Relaxed structures from a DFT study of Ir on Ga's site in GaAl7N8 (Cm)

They can include metastable forms and reference structures, such as a clean host or a free molecule. Learned potentials proposed many of the starting structures, and made any amorphous part.

A periodic cell (Al28Ga3IrN32, charge +1, net moment 1 μB), relaxed in HSE06:
64
Lattice="-5.0094 -6.2314 -5.3961 5.0094 -6.2314 5.3961 -5.0098 -6.2314 5.3975" pbc="T T T"
Al -5.032 -7.786 -2.635
N -4.383 -9.35 -1.833
Al -2.49 -9.344 -1.799
N -4.412 -6.23 -1.786
Al -2.506 -6.23 -1.796
Al -2.49 -3.115 -1.799
N -6.963 -9.351 0
Ga -5.008 -9.361 -0.008
N -1.903 -9.352 0.001
Al -0.014 -9.323 -0.008
Al -5.002 -6.23 0.01
N -1.956 -6.23 0.004
Ga -0.009 -6.23 0
N -1.903 -3.108 0.001
Al -0.013 -3.136 -0.008
Al -7.485 -10.881 0.936
N -4.387 -10.949 0.917
Al -2.483 -10.896 0.914
N -4.394 -7.774 0.898
Al -2.501 -7.794 0.898
N 0.614 -7.82 0.918
Al -2.501 -4.665 0.898
N 0.614 -4.64 0.918
N 0.615 -10.848 0.993
N 0.615 -1.612 0.992
Al -5.037 -7.83 2.646
N -6.893 -14.014 2.712
Al -4.991 -14.01 2.708
N -1.91 -14.023 2.712
N -6.893 -10.908 2.712
Al -4.991 -10.912 2.708
N -1.91 -10.9 2.712
N -1.888 -7.799 2.692
Al 0.013 -7.794 2.697
N -1.888 -4.661 2.692
Al 0.013 -4.665 2.697
Al -0.022 -10.905 2.761
N -4.381 -6.23 3.406
Al -2.455 -6.23 3.534
N -4.419 -15.587 3.598
Al -2.514 -15.584 3.595
N -4.384 -12.461 3.571
Al -2.495 -12.461 3.607
N -4.419 -9.335 3.598
Al -2.514 -9.338 3.595
N 0.627 -9.341 3.563
N 0.595 -6.23 3.604
Al 2.507 -6.23 3.567
Ir -4.831 -6.23 5.32
N -1.899 -12.461 5.402
N -1.954 -9.34 5.396
Ga 0.002 -9.331 5.388
N -1.996 -6.23 5.388
Al -0.014 -6.23 5.394
N 3.146 -6.23 5.376
Al -2.504 -14.015 6.291
Al -2.504 -10.908 6.291
N 0.615 -10.916 6.294
Al -2.475 -7.81 6.332
Al 2.527 -7.794 6.31
N 0.622 -7.742 6.313
Al -0.028 -10.861 8.043
N -1.911 -14.022 8.087
N -1.911 -10.9 8.087

A periodic cell (Al28Ga3IrN32, net moment 2 μB), relaxed in HSE06:
64
Lattice="-5.0094 -6.2314 -5.3961 5.0094 -6.2314 5.3961 -5.0098 -6.2314 5.3975" pbc="T T T"
Al -5.017 -7.8 -2.662
N -4.381 -9.359 -1.822
Al -2.489 -9.346 -1.8
N -4.413 -6.23 -1.798
Al -2.509 -6.23 -1.804
Al -2.488 -3.114 -1.799
Al -5.029 -12.461 0
Ga -5.007 -9.358 -0.004
N -6.955 -9.343 -0.005
N -1.906 -9.343 0
Al -4.997 -6.23 0.006
N -1.96 -6.23 -0.001
Ga -0.009 -6.23 -0.007
N -1.906 -3.116 0
Al -7.512 -10.87 0.929
N -4.392 -10.947 0.918
Al -2.484 -10.895 0.91
N -4.396 -7.774 0.9
Al -2.505 -7.793 0.901
N 0.615 -7.798 0.912
Al -2.505 -4.667 0.901
N 0.615 -4.661 0.912
N 0.631 -10.741 1.003
N 0.631 -1.718 1.004
N -6.893 -14.015 2.709
Al -4.994 -14.011 2.702
N -1.903 -14.024 2.709
N -6.893 -10.907 2.709
Al -4.994 -10.911 2.702
N -1.903 -10.898 2.709
Al -0.007 -10.891 2.734
Al -5.019 -7.809 2.674
N -1.884 -7.798 2.692
Al 0.016 -7.792 2.693
N -1.884 -4.662 2.692
Al 0.016 -4.668 2.693
N -4.363 -6.23 3.387
Al -2.479 -6.23 3.545
N -4.413 -15.574 3.591
Al -2.51 -15.582 3.593
N -4.381 -12.461 3.562
Al -2.486 -12.461 3.599
N -4.413 -9.348 3.591
Al -2.51 -9.34 3.593
N 0.629 -9.332 3.574
N 0.593 -6.23 3.604
Al 2.51 -6.23 3.58
Al -5.014 -15.552 5.391
N -1.894 -12.461 5.397
Al -5.014 -9.37 5.391
N -1.946 -9.348 5.392
Ga 0.002 -9.333 5.391
Ir -4.888 -6.23 5.372
N -1.994 -6.23 5.396
N 3.086 -6.23 5.391
Al -2.504 -14.012 6.292
Al -2.504 -10.91 6.292
N 0.613 -10.916 6.296
Al -2.502 -7.821 6.326
Al 2.525 -7.796 6.306
N 0.617 -7.744 6.314
N -1.907 -14.02 8.089
N -1.907 -10.902 8.089
Al -0.01 -10.882 8.07

A periodic cell (Al28Ga3IrN32, charge -1, net moment 3 μB), relaxed in HSE06 with forces of up to 0.14 eV/Å left:
64
Lattice="-5.0094 -6.2314 -5.3961 5.0094 -6.2314 5.3961 -5.0098 -6.2314 5.3975" pbc="T T T"
Al -4.993 -7.791 -2.698
N -4.375 -9.355 -1.825
Al -7.512 -9.348 -1.805
Al -2.482 -9.348 -1.799
N -4.408 -6.23 -1.793
Al -2.506 -6.23 -1.802
Al -2.482 -3.111 -1.799
N -6.879 -12.461 0.001
Al -4.952 -12.461 0.002
N -6.954 -9.339 -0.01
Ga -5.013 -9.344 -0.004
N -1.9 -9.347 0.005
Al -4.997 -6.23 0.005
N -1.954 -6.23 0.002
N -1.9 -3.112 0.004
Al -7.485 -10.907 0.908
N -4.42 -10.91 0.941
Al -2.523 -10.887 0.913
N -4.39 -7.765 0.903
Al -2.498 -7.793 0.906
N 0.62 -7.808 0.905
Al -2.498 -4.666 0.906
N 0.62 -4.652 0.905
N 0.685 -10.77 0.987
N 0.685 -1.689 0.987
N -6.894 -14.014 2.719
Al -5.004 -14.023 2.714
N -1.893 -14.025 2.702
N -6.894 -10.908 2.719
Al -5.004 -10.9 2.714
N -1.892 -10.897 2.702
Al 0.016 -10.901 2.699
Al -4.995 -7.784 2.698
N -1.879 -7.805 2.691
Al 0.011 -7.797 2.685
N -1.879 -4.654 2.691
Al 0.011 -4.662 2.685
N -4.301 -6.23 3.413
N -4.405 -15.578 3.597
N -4.373 -12.461 3.558
Al -2.475 -12.461 3.589
N -4.405 -9.344 3.597
Al -2.503 -9.342 3.591
N 0.634 -9.336 3.571
Al -2.45 -6.23 3.588
N 0.569 -6.23 3.562
Al 2.476 -6.23 3.572
Al -4.996 -15.59 5.4
Ga -5.011 -12.461 5.392
N -1.896 -12.461 5.394
N -1.944 -9.352 5.387
Al -4.997 -9.332 5.4
Ga -0.004 -9.347 5.392
N 2.784 -6.23 5.394
Ir 4.875 -6.23 5.361
Al -2.498 -14.018 6.294
Al -2.498 -10.905 6.294
N 0.619 -10.926 6.299
Al -2.475 -7.784 6.304
N 0.59 -7.781 6.337
Al 2.487 -7.803 6.309
N -1.896 -14.016 8.089
N -1.896 -10.906 8.089
Al 0.014 -10.907 8.094

A periodic cell (Al28Ga3IrN32, charge -2, net moment 2 μB), relaxed in HSE06:
64
Lattice="-5.0094 -6.2314 -5.3961 5.0094 -6.2314 5.3961 -5.0098 -6.2314 5.3975" pbc="T T T"
Al -4.982 -7.766 -2.742
Al -7.511 -9.354 -1.801
N -4.374 -9.339 -1.835
Al -2.481 -9.343 -1.805
N -4.407 -6.23 -1.782
Al -2.505 -6.229 -1.798
Al -2.482 -3.117 -1.805
N -6.795 -12.461 0.002
N -6.94 -9.343 -0.015
Ga -5.006 -9.325 -0.004
N -1.903 -9.326 0.004
Al -4.997 -6.23 0.015
N -1.948 -6.23 0.006
N -1.903 -3.133 0.004
Al -7.459 -10.93 0.897
Al -2.512 -10.87 0.919
N -4.395 -7.752 0.929
Al -2.503 -7.784 0.915
N 0.614 -7.827 0.886
Al -2.503 -4.675 0.915
N 0.615 -4.633 0.887
N -4.418 -10.871 0.958
N 0.731 -10.818 0.963
N 0.731 -1.641 0.963
N -6.884 -14.008 2.726
Al -5 -14.032 2.719
N -1.891 -14.033 2.713
N -6.883 -10.914 2.726
Al -4.999 -10.891 2.719
N -1.891 -10.889 2.713
Al 0.028 -10.925 2.654
N -1.871 -7.809 2.692
Al 0.015 -7.809 2.671
N -1.871 -4.651 2.692
Al 0.015 -4.651 2.672
Al -4.989 -7.749 2.751
N -4.262 -6.23 3.485
N 0.567 -6.23 3.509
Al 2.485 -6.229 3.54
N -4.403 -15.583 3.601
N -4.367 -12.461 3.556
Al -2.47 -12.461 3.586
N 0.635 -9.352 3.561
N -4.403 -9.339 3.601
Al -2.502 -9.337 3.596
Al -2.43 -6.23 3.617
Al -4.99 -15.651 5.401
Ga -5.005 -12.461 5.392
N -1.9 -12.461 5.395
Ga 0.003 -9.366 5.392
Al -4.99 -9.272 5.402
N -1.931 -9.348 5.381
Al 0.177 -6.23 5.393
N 2.541 -6.231 5.382
Ir 4.562 -6.228 5.382
Al -2.504 -14.032 6.282
Al -2.504 -10.891 6.281
N 0.614 -10.939 6.325
Al -2.45 -7.761 6.293
Al 2.497 -7.821 6.315
N 0.59 -7.82 6.354
N -1.9 -14.027 8.068
N -1.9 -10.895 8.067
Al 0.02 -10.942 8.147

A periodic cell (Al28Ga3IrN32, charge -3, net moment 1 μB), relaxed in HSE06 with forces of up to 0.14 eV/Å left:
64
Lattice="-5.0094 -6.2314 -5.3961 5.0094 -6.2314 5.3961 -5.0098 -6.2314 5.3975" pbc="T T T"
Al -4.979 -7.762 -2.664
Al -7.485 -9.339 -1.8
N -4.35 -9.321 -1.79
Al -2.47 -9.317 -1.788
Al -2.502 -6.208 -1.779
Al -2.483 -3.102 -1.801
N -4.4 -6.203 -1.75
N -6.811 -12.434 0.017
Al -4.875 -12.438 0.002
N -6.935 -9.337 -0.015
Ga -4.996 -9.323 0.027
N -1.893 -9.315 0.018
N -1.957 -6.208 0.025
Ga 0.002 -6.188 0.004
N -1.912 -3.107 0.009
N -2.186 -12.449 0.105
Al -4.986 -6.205 0.057
Al -7.507 -10.896 0.912
Al -2.472 -10.869 0.934
N -4.399 -7.756 0.94
Al -2.504 -7.77 0.946
N 0.619 -7.783 0.873
Al -2.5 -4.644 0.939
N 0.622 -4.594 0.874
N -4.38 -10.891 0.954
N 0.708 -10.724 1.03
N 0.684 -1.644 1.059
N -6.875 -13.979 2.735
Al -4.986 -13.999 2.723
N -1.874 -14.005 2.736
N -6.874 -10.905 2.731
Al -4.984 -10.885 2.715
N -1.864 -10.875 2.73
Al 0.042 -10.882 2.698
N -1.797 -7.796 2.699
Al 0.092 -7.774 2.681
N -1.789 -4.607 2.691
Al 0.094 -4.626 2.68
Al -5.024 -7.732 2.827
N -4.083 -6.168 3.19
N -4.376 -15.537 3.602
N -4.359 -12.441 3.566
Al -2.46 -12.435 3.601
N -4.361 -9.364 3.582
Al -2.476 -9.311 3.593
N 0.643 -9.321 3.597
Al -2.325 -6.197 3.586
N 0.647 -6.203 3.565
Al 2.665 -6.221 3.643
Al -4.984 -15.624 5.406
N -1.891 -12.433 5.406
N -1.938 -9.296 5.389
Ga 0.003 -9.313 5.41
Al -5.004 -9.19 5.37
Al -2.507 -14.015 6.273
Al -2.507 -10.855 6.28
N 0.611 -10.877 6.321
Al 2.526 -7.789 6.332
Al -2.499 -7.733 6.314
N 0.618 -7.76 6.357
N -1.948 -14.049 8.035
N -1.921 -10.842 8.054
Al -0.002 -10.89 8.164
Ir -0.122 -12.597 10.313

A periodic cell (Al28Ga3IrN32, charge -4), relaxed in HSE06 with forces of up to 0.13 eV/Å left:
64
Lattice="-5.0094 -6.2314 -5.3961 5.0094 -6.2314 5.3961 -5.0098 -6.2314 5.3975" pbc="T T T"
Al -4.995 -7.785 -2.717
Al -7.517 -9.381 -1.821
N -4.391 -9.341 -1.797
Al -2.511 -9.344 -1.813
N -4.429 -6.241 -1.758
Al -2.529 -6.241 -1.788
Al -2.512 -3.138 -1.814
N -6.759 -12.472 0.024
Al -0.022 -9.475 -0.018
N -6.962 -9.37 -0.041
Ga -5.03 -9.326 0.028
N -1.943 -9.326 0.002
N -1.988 -6.241 0.015
Ga -0.032 -6.24 -0.011
N -1.944 -3.158 0.001
Al -0.023 -2.999 -0.022
N -2.503 -12.468 0.087
N 0.581 -7.841 0.845
N 0.58 -4.639 0.845
Al -7.498 -10.948 0.892
Al -2.506 -10.88 0.919
Al -2.542 -7.792 0.944
Al -2.543 -4.689 0.943
N -4.426 -10.864 0.974
N 0.713 -10.768 1.026
N -4.436 -7.761 0.966
N 0.717 -1.715 1.03
Al -5.016 -14.05 2.719
N -6.9 -14.006 2.73
N -1.895 -14.04 2.713
N -6.901 -10.939 2.73
Al -5.017 -10.897 2.719
N -1.895 -10.904 2.714
Al 0.014 -10.928 2.677
N -1.803 -7.844 2.675
Al 0.076 -7.826 2.661
Al 0.074 -4.656 2.661
N -1.805 -4.639 2.675
Al -5.07 -7.708 2.89
N -4.038 -6.242 3.342
N -4.386 -12.473 3.547
N 0.602 -6.241 3.511
N -4.402 -15.581 3.596
Al -2.49 -12.472 3.573
N -4.4 -9.368 3.594
N 0.617 -9.374 3.598
Al -2.507 -9.332 3.576
Al -2.279 -6.242 3.604
Al 2.629 -6.241 3.6
N -1.93 -12.472 5.378
Ga -0.019 -9.387 5.425
N -1.951 -9.344 5.356
Al 0.269 -6.242 5.404
Al -0.014 -12.473 5.45
Al -2.549 -14.062 6.244
Al -2.55 -10.883 6.245
Al -2.485 -7.766 6.288
Al 2.509 -7.829 6.31
N 0.573 -10.953 6.363
N 0.586 -7.85 6.371
N -1.995 -14.098 8
N -1.994 -10.847 8.001
Al -0.061 -11.009 8.285
Ir -0.387 -12.483 10.358

A periodic cell (Al28Ga3IrN32, charge +4, net moment 2 μB), relaxed in HSE06 with forces of up to 0.14 eV/Å left:
64
Lattice="-5.0094 -6.2314 -5.3961 5.0094 -6.2314 5.3961 -5.0098 -6.2314 5.3975" pbc="T T T"
Al -5.047 -7.786 -2.581
Al -7.52 -9.354 -1.798
N -4.386 -9.344 -1.847
Al -2.499 -9.339 -1.808
N -4.41 -6.23 -1.8
Al -2.5 -6.23 -1.798
Al -2.499 -3.12 -1.808
N -6.937 -12.461 0.003
N -6.965 -9.346 -0.002
Ga -5.003 -9.342 -0.013
N -1.906 -9.34 -0.004
N -1.949 -6.229 -0.005
Ga -0.008 -6.23 -0.001
N -1.906 -3.119 -0.004
Al -7.376 -10.889 0.915
N -4.386 -10.94 0.908
N 0.585 -10.925 0.879
N -4.395 -7.754 0.921
Al -2.502 -7.769 0.902
N 0.617 -7.824 0.928
Al -2.503 -4.69 0.903
N 0.617 -4.636 0.928
N 0.585 -1.535 0.879
Al -2.526 -10.807 0.957
Al -5.05 -7.893 2.639
N -6.91 -14.017 2.698
Al -4.997 -13.994 2.702
N -1.9 -14.022 2.703
N -6.91 -10.906 2.699
Al -4.998 -10.928 2.702
N -1.9 -10.9 2.703
N -1.907 -7.791 2.7
Al 0.004 -7.798 2.696
N -1.907 -4.669 2.701
Al 0.004 -4.662 2.696
Al -0.038 -10.905 2.815
N 0.623 -9.347 3.549
Al 2.469 -6.229 3.483
N -4.414 -15.569 3.592
N -4.389 -12.461 3.568
Al -2.506 -12.461 3.609
N -4.414 -9.353 3.592
Al -2.511 -9.336 3.598
N -4.418 -6.23 3.631
Al -2.351 -6.23 3.577
N 0.599 -6.23 3.601
Al -5.049 -15.469 5.338
Al -5.049 -9.453 5.338
N -1.903 -12.461 5.396
Al -0.005 -12.461 5.409
N -1.956 -9.345 5.394
Ga 0.006 -9.348 5.383
Ir -4.929 -6.23 5.396
Al 0.02 -6.23 5.391
N 3.221 -6.23 5.395
Al -2.502 -14.009 6.284
Al -2.502 -10.913 6.284
N 0.614 -10.937 6.317
Al -2.367 -7.802 6.311
N 0.624 -7.751 6.304
Al 2.484 -7.884 6.353
Al -0.04 -10.799 8.035
N -1.901 -14.019 8.097
N -1.901 -10.903 8.097

A periodic cell (Al28Ga3IrN32, charge +4, net moment 2 μB), relaxed in DD-RSH-CAM with forces of up to 0.12 eV/Å left:
64
Lattice="-5.0094 -6.2314 -5.3961 5.0094 -6.2314 5.3961 -5.0098 -6.2314 5.3975" pbc="T T T"
Al -5.051 -7.781 -2.582
N -4.389 -9.338 -1.852
Al -7.524 -9.359 -1.793
Al -2.504 -9.337 -1.811
N -4.418 -6.23 -1.791
Al -2.506 -6.229 -1.797
Al -2.504 -3.122 -1.81
Ir -9.957 -12.461 0.001
N -6.903 -12.462 0.002
N -6.962 -9.353 -0.001
Ga -4.998 -9.341 -0.014
N -1.908 -9.336 -0.005
N -1.95 -6.23 -0.006
Ga -0.007 -6.23 0.002
N -1.908 -3.124 -0.005
Al -7.369 -10.898 0.912
N -4.381 -10.937 0.911
N 0.583 -10.939 0.873
N -4.396 -7.754 0.929
Al -2.505 -7.765 0.905
N 0.616 -7.83 0.921
Al -2.505 -4.695 0.904
N 0.616 -4.629 0.922
N 0.583 -1.52 0.873
Al -2.524 -10.8 0.96
Al -5.054 -7.891 2.643
N -6.909 -14.015 2.699
Al -4.997 -13.99 2.701
N -1.903 -14.026 2.707
N -6.908 -10.907 2.698
Al -4.996 -10.933 2.702
N -1.902 -10.897 2.707
N -1.905 -7.79 2.702
Al 0.007 -7.804 2.688
N -1.905 -4.67 2.702
Al 0.007 -4.655 2.689
Al -0.042 -10.91 2.814
N 0.62 -9.353 3.544
Al 2.468 -6.23 3.472
N -4.418 -15.568 3.589
N -4.39 -12.461 3.569
Al -2.509 -12.461 3.61
N -4.418 -9.354 3.589
Al -2.514 -9.332 3.603
N -4.418 -6.23 3.648
Al -2.339 -6.23 3.585
N 0.599 -6.23 3.589
Al -5.051 -15.475 5.335
Al -5.051 -9.448 5.335
N -1.906 -12.461 5.398
Al -0.006 -12.461 5.422
N -1.952 -9.338 5.395
Ga 0.011 -9.35 5.382
Al 0.046 -6.23 5.389
N 3.214 -6.23 5.393
Al -2.505 -14.017 6.28
Al -2.505 -10.905 6.28
N 0.613 -10.936 6.325
Al -2.359 -7.793 6.309
N 0.628 -7.754 6.307
Al 2.485 -7.891 6.356
Al -0.044 -10.799 8.039
N -1.903 -14.022 8.093
N -1.903 -10.9 8.093

A periodic cell (Al28Ga3IrN32, charge +3, net moment 1 μB), relaxed in DD-RSH-CAM with forces of up to 0.13 eV/Å left:
64
Lattice="-5.0094 -6.2314 -5.3961 5.0094 -6.2314 5.3961 -5.0098 -6.2314 5.3975" pbc="T T T"
Al -5.039 -7.796 -2.596
Al -7.52 -9.363 -1.799
N -4.382 -9.35 -1.846
Al -2.494 -9.348 -1.808
N -4.412 -6.235 -1.803
Al -2.499 -6.235 -1.797
Al -2.494 -3.122 -1.808
Ir -9.908 -12.466 0.042
N -6.943 -12.466 0.01
N -6.962 -9.351 0
Ga -4.997 -9.348 -0.005
N -1.912 -9.345 -0.002
Al -5.011 -6.235 0.016
N -1.952 -6.235 -0.004
Ga -0.005 -6.235 -0.003
N -1.912 -3.125 -0.002
Al -7.397 -10.891 0.918
N -4.379 -10.948 0.909
N 0.588 -10.887 0.878
Al -2.507 -10.846 0.944
N -4.394 -7.755 0.929
Al -2.502 -7.778 0.908
N 0.617 -7.829 0.925
Al -2.502 -4.692 0.908
N 0.616 -4.641 0.925
N 0.587 -1.583 0.878
N -6.905 -14.021 2.701
Al -4.994 -14.004 2.698
N -1.895 -14.03 2.706
N -6.905 -10.912 2.701
Al -4.994 -10.928 2.698
N -1.895 -10.902 2.706
Al -5.044 -7.86 2.662
N -1.897 -7.794 2.702
Al 0.008 -7.797 2.698
N -1.897 -4.676 2.702
Al 0.008 -4.673 2.698
Al -0.029 -10.905 2.8
Al 2.497 -6.235 3.525
N -4.416 -15.577 3.587
N -4.385 -12.466 3.562
Al -2.5 -12.466 3.607
N -4.416 -9.355 3.587
N 0.627 -9.351 3.55
Al -2.51 -9.338 3.597
N -4.382 -6.235 3.616
Al -2.398 -6.235 3.581
N 0.608 -6.235 3.602
Al -5.05 -15.487 5.34
Al -5.05 -9.446 5.34
N -1.902 -12.466 5.396
Ga 0.012 -9.354 5.391
N -1.953 -9.35 5.396
Al 0.021 -6.235 5.391
N 3.193 -6.235 5.388
Al -2.502 -14.016 6.29
Al -2.502 -10.916 6.29
N 0.616 -10.946 6.325
Al 2.502 -7.855 6.34
Al -2.387 -7.81 6.314
N 0.63 -7.753 6.305
N -1.902 -14.025 8.094
N -1.902 -10.908 8.095
Al -0.035 -10.842 8.058

A periodic cell (Al28Ga3IrN32, charge +2), relaxed in DD-RSH-CAM:
64
Lattice="-5.0094 -6.2314 -5.3961 5.0094 -6.2314 5.3961 -5.0098 -6.2314 5.3975" pbc="T T T"
Al -5.038 -7.797 -2.629
Al -7.52 -9.357 -1.8
N -4.38 -9.349 -1.844
Al -2.49 -9.346 -1.804
N -4.415 -6.235 -1.804
Al -2.503 -6.235 -1.801
Al -2.49 -3.123 -1.804
Ga -4.999 -9.35 -0.006
N -6.957 -9.348 -0.001
N -1.909 -9.347 0.001
Al -5.006 -6.235 0.008
N -1.953 -6.235 -0.003
Ga -0.004 -6.235 -0.003
N -1.909 -3.122 0.001
Al -7.443 -10.884 0.921
N -4.384 -10.948 0.912
Al -2.496 -10.876 0.924
N 0.613 -10.869 0.921
N -4.391 -7.758 0.923
Al -2.499 -7.786 0.904
N 0.618 -7.827 0.925
Al -2.499 -4.684 0.904
N 0.618 -4.644 0.925
N 0.612 -1.6 0.921
N -6.9 -14.021 2.702
Al -4.994 -14.01 2.7
N -1.903 -14.03 2.707
N -6.9 -10.911 2.702
Al -4.993 -10.923 2.7
N -1.903 -10.903 2.707
Al -5.037 -7.849 2.663
N -1.893 -7.797 2.7
Al 0.012 -7.798 2.701
N -1.893 -4.673 2.7
Al 0.012 -4.672 2.701
Al -0.028 -10.904 2.767
N -4.417 -15.581 3.595
N -4.384 -12.466 3.563
Al -2.496 -12.466 3.605
N -4.417 -9.351 3.595
N 0.629 -9.352 3.552
Al -2.511 -9.344 3.597
N -4.386 -6.235 3.555
Al -2.419 -6.235 3.567
N 0.604 -6.235 3.607
Al 2.503 -6.235 3.559
Al -5.038 -15.517 5.366
N -1.9 -12.466 5.399
Al -5.038 -9.416 5.366
N -1.948 -9.353 5.396
Ga 0.01 -9.351 5.39
Ir -4.866 -6.235 5.396
N -1.96 -6.235 5.4
Al 0.006 -6.235 5.397
N 3.157 -6.235 5.399
Al -2.499 -14.016 6.294
Al -2.499 -10.916 6.294
N 0.618 -10.943 6.319
Al -2.433 -7.816 6.317
N 0.625 -7.753 6.309
Al 2.513 -7.825 6.32
N -1.902 -14.024 8.097
N -1.903 -10.909 8.097
Al -0.028 -10.852 8.059

A periodic cell (Al28Ga3IrN32, charge +1, net moment 1 μB), relaxed in DD-RSH-CAM:
64
Lattice="-5.0094 -6.2314 -5.3961 5.0094 -6.2314 5.3961 -5.0098 -6.2314 5.3975" pbc="T T T"
Al -5.03 -7.786 -2.637
N -4.381 -9.35 -1.836
Al -2.488 -9.344 -1.801
N -4.413 -6.23 -1.787
Al -2.506 -6.23 -1.797
Al -2.488 -3.115 -1.8
N -6.965 -9.351 0
Ga -5.006 -9.359 -0.008
N -1.903 -9.352 0.002
Al -0.012 -9.321 -0.008
Al -5.002 -6.23 0.009
N -1.956 -6.23 0.003
Ga -0.006 -6.23 0
N -1.903 -3.108 0.002
Al -0.012 -3.138 -0.008
Al -7.485 -10.882 0.934
N -4.387 -10.95 0.918
Al -2.485 -10.894 0.916
N -4.393 -7.772 0.899
Al -2.501 -7.792 0.898
N 0.616 -7.821 0.92
Al -2.501 -4.667 0.898
N 0.616 -4.638 0.92
N 0.615 -10.85 0.99
N 0.615 -1.61 0.99
Al -5.034 -7.827 2.647
N -6.894 -14.015 2.71
Al -4.992 -14.009 2.707
N -1.908 -14.023 2.712
N -6.894 -10.908 2.71
Al -4.992 -10.913 2.707
N -1.908 -10.899 2.712
N -1.889 -7.797 2.692
Al 0.012 -7.795 2.697
N -1.889 -4.662 2.692
Al 0.012 -4.665 2.697
Al -0.02 -10.905 2.759
N -4.382 -6.23 3.411
Al -2.459 -6.23 3.536
N -4.419 -15.587 3.597
Al -2.514 -15.585 3.595
N -4.383 -12.461 3.567
Al -2.494 -12.461 3.606
N -4.419 -9.336 3.597
Al -2.514 -9.337 3.595
N 0.628 -9.341 3.56
N 0.596 -6.23 3.603
Al 2.507 -6.23 3.566
Ir -4.849 -6.23 5.332
N -1.9 -12.461 5.402
N -1.956 -9.34 5.397
Ga 0.003 -9.332 5.388
N -1.995 -6.23 5.389
Al -0.011 -6.23 5.396
N 3.138 -6.23 5.379
Al -2.504 -14.015 6.291
Al -2.504 -10.907 6.291
N 0.616 -10.919 6.295
Al -2.475 -7.809 6.33
Al 2.524 -7.797 6.312
N 0.622 -7.741 6.314
Al -0.024 -10.864 8.043
N -1.909 -14.022 8.088
N -1.909 -10.901 8.088

A periodic cell (Al28Ga3IrN32, net moment 2 μB), relaxed in DD-RSH-CAM:
64
Lattice="-5.0094 -6.2314 -5.3961 5.0094 -6.2314 5.3961 -5.0098 -6.2314 5.3975" pbc="T T T"
Al -5.014 -7.802 -2.665
N -4.378 -9.36 -1.824
Al -2.487 -9.347 -1.8
N -4.413 -6.23 -1.8
Al -2.509 -6.23 -1.804
Al -2.487 -3.113 -1.8
N -7.003 -12.461 0.001
Al -5.028 -12.461 0.002
Ga -5.005 -9.357 -0.005
N -6.957 -9.342 -0.004
N -1.905 -9.343 0.001
Al -4.996 -6.23 0.004
N -1.96 -6.23 -0.002
Ga -0.006 -6.23 -0.006
N -1.905 -3.116 0.001
Al -7.514 -10.869 0.929
N -4.392 -10.947 0.919
Al -2.487 -10.893 0.911
N -4.395 -7.772 0.9
Al -2.505 -7.791 0.9
N 0.616 -7.799 0.914
Al -2.505 -4.668 0.9
N 0.616 -4.66 0.914
N 0.632 -10.74 1.003
N 0.632 -1.719 1.003
N -6.894 -14.016 2.709
Al -4.994 -14.011 2.702
N -1.902 -14.025 2.709
N -6.894 -10.907 2.709
Al -4.994 -10.911 2.702
N -1.901 -10.897 2.709
Al -0.004 -10.889 2.732
Al -5.017 -7.807 2.672
N -1.884 -7.797 2.692
Al 0.015 -7.792 2.694
N -1.884 -4.663 2.692
Al 0.015 -4.667 2.694
N -4.364 -6.23 3.389
Al -2.482 -6.23 3.546
N -4.413 -15.575 3.591
Al -2.51 -15.583 3.593
N -4.379 -12.461 3.56
Al -2.485 -12.461 3.598
N -4.413 -9.348 3.591
Al -2.51 -9.34 3.593
N 0.631 -9.331 3.573
N 0.592 -6.23 3.604
Al 2.507 -6.23 3.578
Al -5.012 -15.552 5.394
N -1.895 -12.461 5.397
Al -5.012 -9.371 5.394
N -1.947 -9.348 5.392
Ga 0.004 -9.334 5.391
Ir -4.906 -6.23 5.374
N 3.077 -6.23 5.391
Al -2.504 -14.013 6.292
Al -2.504 -10.91 6.292
N 0.614 -10.919 6.296
Al -2.504 -7.821 6.325
Al 2.523 -7.797 6.307
N 0.617 -7.744 6.316
N -1.905 -14.02 8.088
N -1.905 -10.903 8.088
Al -0.007 -10.884 8.068

A periodic cell (Al28Ga3IrN32, charge -1, net moment 3 μB), relaxed in DD-RSH-CAM:
64
Lattice="-5.0094 -6.2314 -5.3961 5.0094 -6.2314 5.3961 -5.0098 -6.2314 5.3975" pbc="T T T"
Al -4.993 -7.796 -2.695
N -4.375 -9.359 -1.825
Al -2.483 -9.35 -1.799
N -4.412 -6.23 -1.794
Al -2.51 -6.23 -1.801
Al -2.483 -3.109 -1.799
N -6.879 -12.461 0.003
Al -4.951 -12.461 0.002
N -6.953 -9.34 -0.011
Ga -5.012 -9.347 -0.005
N -1.9 -9.345 0.005
Al -4.995 -6.23 0.007
N -1.955 -6.23 0.002
N -1.9 -3.115 0.005
Al -7.49 -10.904 0.911
N -4.418 -10.912 0.941
Al -2.521 -10.893 0.91
N -4.393 -7.767 0.903
Al -2.502 -7.792 0.906
N 0.618 -7.805 0.906
Al -2.502 -4.668 0.906
N 0.618 -4.654 0.906
N 0.686 -10.752 0.997
N 0.686 -1.707 0.997
N -6.893 -14.014 2.721
Al -5.004 -14.021 2.711
N -1.894 -14.026 2.702
N -6.893 -10.908 2.721
Al -5.004 -10.902 2.711
N -1.894 -10.896 2.702
Al 0.016 -10.895 2.701
Al -4.995 -7.78 2.694
N -1.88 -7.805 2.692
Al 0.01 -7.797 2.684
N -1.88 -4.654 2.692
Al 0.01 -4.663 2.684
N -4.302 -6.23 3.399
N -4.409 -15.578 3.595
Al -2.507 -15.579 3.591
N -4.373 -12.461 3.556
Al -2.476 -12.461 3.588
N -4.41 -9.345 3.595
Al -2.507 -9.343 3.591
N 0.634 -9.332 3.571
Al -2.457 -6.23 3.586
N 0.569 -6.23 3.561
Al 2.476 -6.23 3.576
Al -4.994 -15.586 5.404
Ga -5.009 -12.461 5.39
N -1.896 -12.461 5.394
N -1.944 -9.351 5.386
Al -4.994 -9.336 5.404
Ga -0.002 -9.344 5.391
N 2.797 -6.23 5.392
Ir 4.914 -6.23 5.37
Al -2.501 -14.019 6.291
Al -2.501 -10.903 6.291
N 0.617 -10.924 6.299
Al -2.48 -7.787 6.307
N 0.592 -7.779 6.337
Al 2.488 -7.797 6.306
N -1.898 -14.015 8.086
N -1.898 -10.907 8.086
Al 0.014 -10.911 8.09
